DFT results

compound & case & method & result \\
\hline
third transition state in the aqueous cleavage of the Si-Cl bond of SiCl2(OH)-Cl by acid hydrolysis with H3O⁺ & 3 further explicit waters, etchant at 1 mol/L, associative path; at this point: Si-Cl breaks & B3LYP-D4/C-PCM & Si-Cl bond distance (bond to the leaving group) 2.612 Å; magnitude of the imaginary frequency ν‡ 120 cm^-1 \\
TS for the homogeneous vapor-phase exchange of ligands that converts CuCl and SiH$_{2}$I$_{2}$ into CuI and SiH$_{2}$ClI & singlet path & ωB97X-D3(BJ) & r_Si–Cl (forming bond) 2.71 Å; Mayer's bond order for the nascent silicon-chlorine bond 0.30 \\
post-reactive complex for MoCl$_{5}$ + Si(NH$_{2}$)$_{4}$ → Mo(NH$_{2}$)Cl$_{4}$ + SiCl(NH$_{2}$)$_{3}$ (gas phase) & doublet; second reactant: a molecular model of an amino group; surface modeled: silicon nitride & ωB97X-D3(BJ) & r(Si–Cl) for the bond made in the reaction 2.05 Å; Si-Cl MBO (bond formed on reaction) 1.15 \\
gas-phase silylation TS for NiCl$_{2}$ + Si$_{2}$H$_{6}$ → Ni(SiH$_{3}$)Cl + SiH$_{3}$Cl & triplet path & ωB97X-V & r_Si–Cl (forming bond) 2.33 Å; Mayer's bond order for the nascent silicon-chlorine bond 0.66 \\
gaseous SiCl(OMe)3 & - & PBE0-D3(BJ) & r(Si-Cl) between the central atom and the ligand 2.063 Å; r(Si-O) between the central atom and the ligand 1.613 Å; IAO atomic charge at the Si center 1.68 e; net Bader charge on the Si center 3.21 e \\
TS for the homogeneous vapor-phase exchange of ligands that converts SiHCl$_{3}$ and Si$_{2}$H$_{6}$ into SiH$_{2}$Cl$_{2}$ and SiH$_{3}$SiH$_{2}$Cl & singlet path & ωB97X-D3(BJ) & interatomic distance R(Si-Cl) of the cleaving bond 2.44 Å; Mayer bond order for the Si-Cl bond being cleaved 0.55; interatomic distance R(Si-H) of the cleaving bond 1.68 Å; Mayer bond order for the Si-H bond being cleaved 0.40; r_Si–H (forming bond) 1.56 Å; Mayer's bond order for the nascent silicon-hydrogen bond 0.54 \\
gas-phase ligand exchange Si(CH3)3(N(CH3)2) + AlCl3 → SiCl(CH3)3 + Al(N(CH3)2)Cl2 & - & ωB97X-D3(BJ) & Si–Cl internuclear separation for the new bond in the first-listed product 2.08 Å; MBO of the newly formed Si–Cl bond in product 1 1.09; Hirshfeld atomic charge of silicon in product 1 0.39 e; Al–N internuclear separation for the new bond in the second-listed product 1.75 Å; Mayer bond order of the new Al-N bond in the second product 1.25; Al Hirshfeld charge (product 2) 0.55 e \\
gaseous SiCl4(CO) & - & PBE0-D3(BJ) & r(Si-Cl) between the central atom and the ligand 2.019 Å; r(Si-C) between the central atom and the ligand 3.889 Å; IAO atomic charge at the Si center 1.13 e; net Bader charge on the Si center 2.96 e \\
TS of the oxidative addition CuCl(g) + SiH$_{2}$Cl$_{2}$(g) → Cu(SiH$_{2}$Cl)Cl$_{2}$(g) & triplet path & ωB97X-D3(BJ) & interatomic distance R(Si-Cl) of the cleaving bond 2.15 Å; Mayer bond order for the Si-Cl bond being cleaved 0.88; r_Cu–Si (forming bond) 2.70 Å; Mayer's bond order for the nascent copper-silicon bond 0.43; r_Cu–Cl (forming bond) 2.42 Å; Mayer's bond order for the nascent copper-chlorine bond 0.40 \\
gas-phase insertion pathway from SiCl$_{4}$ + SiCl$_{2}$ to Si$_{2}$Cl$_{6}$ & - & ωB97X-D3(BJ) & Si···Cl distance for the cleaved bond in the product 3.54 Å; Mayer bond order of the broken Si-Cl bond in the product 0.03; Si-Si distance (new bond in the product) 2.31 Å; Si-Si Mayer bond order (new bond in the product) 0.90; newly formed Si–Cl bond distance in the product 2.03 Å; MBO(Si–Cl) for the new bond in the product 1.23 \\
the gas-phase reaction SiCl(CH3)3 + Si(OOH)(OSiH3)3 → Si(CH3)3(OOSi(OSiH3)3) + HCl & second reactant: a molecular model of a hydroperoxide; surface modeled: silica & ωB97X-D3(BJ) & r(Si–Cl) of the reacting bond in the first reactant 2.08 Å; Mayer bond order of the reacting Si-Cl bond in the first reactant 1.09; Hirshfeld partial charge on the Si atom of the first reactant 0.39 e; internuclear distance of the reacting H–O bond in the second reactant 0.97 Å; Mayer bond order in reactant 2 of the H–O bond involved in the reaction 0.96 \\
TS for the homogeneous vapor-phase exchange of ligands that converts MoO$_{2}$Cl$_{2}$ and SiH$_{2}$I$_{2}$ into MoO$_{2}$ClI and SiH$_{2}$ClI & singlet path & ωB97X-D3(BJ) & r_Si–Cl (forming bond) 2.29 Å; Mayer's bond order for the nascent silicon-chlorine bond 0.69 \\
gaseous SiHCl3 & - & PBE0-D3(BJ) & Si-Cl internuclear distance 2.03 Å; Si-H internuclear distance 1.47 Å \\
SiH$_{2}$Cl$_{2}$ + SiH$_{3}$ → SiH$_{2}$Cl + SiH$_{3}$Cl (abstraction, gas phase) & - & ωB97X-D3(BJ) & r(Si–Cl) of the reacting bond in the first reactant 2.04 Å; Mayer bond order of the reacting Si-Cl bond in the first reactant 1.18; Hirshfeld partial charge on the Si atom of the first reactant 0.35 e \\
gaseous SiCl2(NH2) & name: amidodichlorosilicon & ωB97X-D3(BJ) & silicon–chlorine distance (centre to ligand) 2.057 Å; distance between the silicon and nitrogen atoms 1.706 Å; angle Cl-Si-Cl 111 deg; ∠Cl–Si–N 107 deg \\
reactant complex of the gas-phase reaction SiCl(CH3)3 + Si(O)(OSiH3)2 → Si(CH3)3(OSiCl(OSiH3)2) & singlet; second reactant: a molecular model of a silanone, which is an Si=O; surface modeled: silica & ωB97X-D3(BJ) & length of the Si–Cl bond that is cleaved in the reaction 2.18 Å; Mayer bond order of the Si–Cl bond broken in the reaction 0.79; r(Si–O) for the bond made in the reaction 3.18 Å; Si-O MBO (bond formed on reaction) 0.03; r(Si–Cl) for the bond made in the reaction 2.38 Å; Si-Cl MBO (bond formed on reaction) 0.47 \\
gas-phase ligand-exchange reaction GeCl$_{4}$ + SiH$_{2}$Cl$_{2}$ → GeHCl$_{3}$ + SiHCl$_{3}$ & - & ωB97X-D3(BJ) & Si–Cl internuclear separation for the new bond in the second-listed product 2.03 Å; Mayer bond order of the new Si-Cl bond in the second product 1.22; Si Hirshfeld charge (product 2) 0.35 e \\
intermediate in the aqueous cleavage of the Si-Cl bond of Si(OH)3-Cl by HF2⁻ & 3 further explicit waters, etchant at 1 mol/L, associative path; at this point: adduct & B3LYP-D4/C-PCM & Si-Cl bond distance (bond to the leaving group) 2.406 Å; Si–F distance to the incoming group 1.711 Å; angle θ between the newly formed bond and the bond to the leaving group (LG) 177 deg \\
gas-phase silylation TS for Ta(CH$_{3}$)$_{3}$Cl$_{2}$ + Si$_{2}$H$_{6}$ → Ta(SiH$_{3}$)(CH$_{3}$)$_{3}$Cl + SiH$_{3}$Cl & singlet path & ωB97X-D3(BJ) & r_Si–Cl (forming bond) 2.28 Å; Mayer's bond order for the nascent silicon-chlorine bond 0.71 \\
gaseous SiCl2(OiPr)⁺ & singlet, cation of: dichloro(isopropoxo)silicon & ωB97X-D3(BJ) & silicon–chlorine distance (centre to ligand) 1.955 Å; distance between the silicon and oxygen atoms 1.549 Å; angle Cl-Si-Cl 119 deg; Cl-Si-O bond angle (min.) 119 deg; ∠(Cl–Si–O)_max 122 deg \\
protonolysis reaction SiHCl$_{3}$(g) + H$_{2}$O$_{2}$(g) → SiHCl$_{2}$OOH(g) + HCl(g) & - & ωB97X-D3(BJ) & r(Si–Cl) of the reacting bond in the first reactant 2.03 Å; Mayer bond order of the reacting Si-Cl bond in the first reactant 1.22; Hirshfeld partial charge on the Si atom of the first reactant 0.35 e; internuclear distance of the reacting H–O bond in the second reactant 0.97 Å; Mayer bond order in reactant 2 of the H–O bond involved in the reaction 0.98 \\
transition state for SiCl(CH$_{3}$)$_{3}$ + cyclo[OSiH$_{2}$OSiH$_{2}$] → Si(CH$_{3}$)$_{3}$(OSiH$_{2}$OSiH$_{2}$Cl) in the gas phase & singlet path; second reactant: a molecular model of a siloxane ring of two Si; surface modeled: silica & ωB97X-D3(BJ) & interatomic distance R(Si-Cl) of the cleaving bond 2.37 Å; Mayer bond order for the Si-Cl bond being cleaved 0.64; interatomic distance R(Si-O) of the cleaving bond 1.74 Å; Mayer bond order for the Si-O bond being cleaved 0.79; r_Si–O (forming bond) 1.97 Å; Mayer's bond order for the nascent silicon-oxygen bond 0.51 \\
the transition state of the gas-phase insertion SiCl4 + SiH2 → SiH2ClSiCl3 & singlet path & ωB97X-D3(BJ) & interatomic distance R(Si-Cl) of the cleaving bond 2.11 Å; Mayer bond order for the Si-Cl bond being cleaved 0.96; forming-bond distance r(Si–Si) 2.80 Å; Mayer bond index of the incipient Si–Si bond 0.37; r_Si–Cl (forming bond) 2.45 Å; Mayer's bond order for the nascent silicon-chlorine bond 0.47 \\
reactant complex of the gas-phase oxidative addition Ir(MeCp) + SiH2Cl2 → Ir(SiH2Cl)(MeCp)Cl & triplet & ωB97X-D3(BJ) & length of the Si–Cl bond that is cleaved in the reaction 2.05 Å; Mayer bond order of the Si–Cl bond broken in the reaction 1.14; r(Ir–Si) for the bond made in the reaction 5.29 Å; Ir-Si MBO (bond formed on reaction) 0.00; r(Ir–Cl) for the bond made in the reaction 5.69 Å; Ir-Cl MBO (bond formed on reaction) 0.00 \\